Computed values

CsKMgPb (Ama2) | r2SCAN | formation energy from the elements: -0.23 eV atom⁻¹
PtAuSe2 (No. 10) | LDA | formation energy from the elements: 0.04 eV atom⁻¹
Li2TiBr6 (No. 162) | r2SCAN+D3(BJ) | formation energy from the elements: -1.73 eV atom⁻¹
NaBaCdSb (No. 216) | RPA@r2SCAN | formation energy from the elements: -0.63 eV atom⁻¹
Sc2MnCuGe4 (No. 38) | LDA (remark: doubtful: it includes the strain energy of another functional's geometry) | formation energy from the elements: -0.46 eV atom⁻¹
YRh2GaSi (No. 129) | r2SCAN | formation energy from the elements: -1.06 eV atom⁻¹
Ti4TaCrGe4 (No. 156) | GAM (remark: doubtful: it includes the strain energy of another functional's geometry) | formation energy from the elements: 0.50 eV atom⁻¹
CuPTe3 (No. 136) | r2SCAN | formation energy from the elements: 0.09 eV atom⁻¹
PtSe2 (No. 14) | RPA@r2SCAN | formation energy from the elements: -0.32 eV atom⁻¹
LaY2In3Se6 (No. 12), C2/m ordering, 56% unlike pairs | PET-OMat-S (machine-learned potential) | formation energy from the elements: -1.34 eV atom⁻¹
La2ErAg (I4/mmm) | MACE-MPA-0 (machine-learned potential) | formation energy from the elements: -0.14 eV atom⁻¹
V5Zn2Al (No. 139) | PBEsol | formation energy from the elements: -0.07 eV atom⁻¹
Fe2ZnGa (No. 139) | PBEsol | formation energy from the elements: -0.07 eV atom⁻¹
Au2CoSn (P4/mmm) | HSE06 (remark: doubtful: it includes the strain energy of another functional's geometry) | formation energy from the elements: 0.10 eV atom⁻¹
TiPt2S2Se4 (No. 156) | rev-vdW-DF2 | formation energy from the elements: -0.68 eV atom⁻¹
Ce2IrGe (No. 11) | SevenNet-0 (machine-learned potential) | formation energy from the elements: -0.80 eV atom⁻¹
WTiTe4 (No. 35) | r2SCAN+rVV10 | formation energy from the elements: -0.34 eV atom⁻¹
TiPtAl (No. 194) | PBEsol | formation energy from the elements: -0.93 eV atom⁻¹
SbB2NAs2 (No. 44) | SevenNet-l3i5 (machine-learned potential) | formation energy from the elements: 0.11 eV atom⁻¹
WN (No. 62) | RPA@r2SCAN | formation energy from the elements: -0.21 eV atom⁻¹ [experiment: WN (phase not stated): formation enthalpy -0.124 eV/atom]
TlPtF3 (Pm-3m) | r2SCAN | formation energy from the elements: -1.31 eV atom⁻¹
Mg2Ag3Cd3 (No. 187) | r2SCAN+rVV10 (remark: doubtful: it includes the strain energy of another functional's geometry) | formation energy from the elements: -0.12 eV atom⁻¹
CaYLi2Sn2 (No. 164) | r2SCAN+SOC (remark: doubtful: it includes the strain energy of another functional's geometry) | formation energy from the elements: -0.70 eV atom⁻¹
MgSiB4 (No. 191) | PET-MAD-S 1.6 (machine-learned potential) | formation energy from the elements: 0.18 eV atom⁻¹